1. pristine β-Ga₂O₃(010), etch step CF3I(g) → CF3 (on 1 O) + I (on 2 Ga), with the surface's Ga-O formed, and Ga-O and Ga-O parted (CF3I breaking its C-I bond), periodic slab with a lateral area of 1.37 nm²: HSE06-D3(BJ)//r2SCAN+rVV10 (remark: not checked against measurements; its electronic state is in doubt; the surface is metastable, as it has a lower form) intrinsic activation barrier (referenced to the adsorbed reactants) 1.81 eV, relative TS energy (separated reactants = 0) 0.86 eV, back-reaction barrier 4.34 eV
2. reaction Si(CH3)3(OCH(CH2N(CH3)2)(CH3))* → dmap* + Si(CH3)3* on Cu(111), dmap: 1-dimethylamino-2-propoxide: harmonic transition-state theory on rev-vdW-DF2 (remark: this method missed its lab check on barriers) 200 °C forward rate constant, log10(k/s⁻¹) -5.5, 300 °C forward rate constant, log10(k/s⁻¹) -2.6, 400 °C forward rate constant, log10(k/s⁻¹) -0.5, log10 of the reverse reaction rate per site in s⁻¹ at unit coverages and 300 °C 0.4, log₁₀ of the surface reaction probability per collision from the gas phase at 300 °C -13.4
3. ordered Hf₀.₅Zr₀.₅O₂ (Pc, #7), tungsten–hydrogen complex (W_{Hf}–Hᵢ), polar orthorhombic phase, Hf and Zr in alternate (001) planes, charge -2, C1 symmetry, local vibrational mode: the highest of 3, mainly a stretch of W-H: HSE06 at r2SCAN's lattice harmonic frequency 1956 cm-1
4. ZrO₂ (P4₂/nmc, #137), cleavage on the (001) plane, tetragonal phase, both surfaces O-terminated, cleaved across a 0.56 Å interplanar gap: DFT (r2SCAN) traction at a rigid opening displacement of 1.4 Å 9.44 GPa, traction at a rigid opening displacement of 1.9 Å 4.71 GPa, traction at a rigid opening displacement of 2.6 Å 1.74 GPa, traction at a rigid opening displacement of 3.6 Å 0.39 GPa
5. titanium-doped HfO₂ in the polar Pca2_1 phase, Ti on 12.5% of cation sites, (111) film biaxially strained by +2%, one Hf₂₈Ti₄O₆₄ SQS, P reversal in 32 f.u., lowest path found, path unconstrained: DFT (r2SCAN) (remark: not checked against measurements; the saddle is unconfirmed) energy barrier to polarisation reversal, ΔE_b 6.8 meV per formula unit
6. one NH3 molecule on free-standing graphene with a six-atom hole (one ring) whose 6 rim atoms each carry one H, at the transition state for passing through: r2SCAN+rVV10 mean in-plane outward displacement of the nearest H atoms from the guest (pore widening) 0.13 Å, mean in-plane outward displacement of the nearest C atoms from the guest (pore widening) 0.07 Å
7. one Ir atom replacing one Si atom 4.4 Å under the Si-terminated (112) face of WSi₂ in its tetragonal form: r2SCAN+rVV10 on rescaled rev-vdW-DF2 geometries (remark: the same calculation in rev-vdW-DF2 missed its lab check on pure metals) reaction energy ΔE for host + Ir(s) → Ir-substituted host + Si(s) 2.55 eV
8. amorphous 2:1:3 indium-gallium-zinc oxide, O atom (bonded to 1 In, 1 Ga and 1 Zn; to 2 In, 1 Ga and 1 Zn without the defect; 2.39 Å from the defect) at an O vacancy (charge +2; the missing O was bonded to 2 In and 1 Zn; nearest metals Zn at 2.3 Å, In at 2.3 Å, In at 2.8 Å, In at 3.1 Å and In at 3.2 Å): DFT (r2SCAN) (remark: not checked against measurements; a learned potential made the glass; without the cell's charged background, about 0.2 eV higher per unit of positive charge; with the core hole its sign may differ) initial-state chemical shift of the O 1s binding energy from its mean in the defect-free film 0.13 eV, O 1s binding energy shift without final-state effects, relative to the same atom in the absence of the defect 0.31 eV
9. zinc-blende SiC, substitutional tantalum impurity at the carbon site, relaxed off-site Ta configuration, +1 charge state: HSE06 (partly with r2SCAN force constants) + T-matrix (remark: not checked against measurements; the defect's scattering is probably a little low; a charged defect's resonance can depend on the cell's size; from a small supercell, whose images affect the defect strongly) lowest-lying phonon scattering resonance frequency, phase-shift derived, sharp or broad 3.7 THz
10. uncovered (-111) face of HfO₂ in the monoclinic phase, one impact of a neutral 50 eV Ar atom, incident at 75° from the normal, on a line that passes 0.52 Å from O at the top and 1.84 Å from Hf 0.9 Å below the top, slab at 0 K: PBEsol on r2SCAN geometries (remark: not checked against measurements; one trajectory, not a mean; too near zero to tell its sign) reaction energy for initial slab + free projectile → relaxed slab + outgoing species at rest -0.02 eV
11. diffusion of the substitutional Zn–Ni-vacancy pair along the Σ3 (111)[1-10] STGB of CsCl-type NiAl: DFT-PBEsol (remark: not checked against measurements) segregation energy referenced to the identical defect in bulk NiAl (negative values favor segregation) -0.68 eV
12. Hf₀.₅Zr₀.₅O₂, tetragonal, S.G. P42/nmc, cation sites 9.38% Ga and 9.38% P, stress-free, Hf₁₃Zr₁₃Ga₃P₃O₆₄ SQS supercell, one configuration: hybrid DFT (HSE06) (remark: not checked against measurements; the tetragonal cell is distorted, and is tetragonal only on average) calculated energy band gap (counting any defect levels) 5.46 eV